{"formula": "the gas-phase dissociation GaMe(Me-amd)⁻ → Ga(Me-amd)⁻ (rearranged) + CH3", "case": "Me-amd: N,N'-dimethylacetamidinato", "xc": "ωB97M-V//ωB97X-D3(BJ)", "remark": "not checked against measurements", "energy change on dissociation at 0 K [eV]": 2.35}